DFT results

Ra2SrTeO6 (Fm-3m) / r2SCAN / valence-band separation Ev1 − Ev2 0.00 eV
tetragonal SnTl2ClF5 (I4mm, #107) / r2SCAN+rVV10 / valence-band separation Ev1 − Ev2 0.00 eV